DFT results

When In at a Σ = 5 (001) twist boundary in fcc Rh (substituting on the most open Rh site, one solute atom per 0.72 nm²) is calculated with r2SCAN meta-GGA (remark: this method missed its lab check), the segregation energy relative to a substitutional site in bulk Rh (negative = favorable segregation) is -0.66 eV.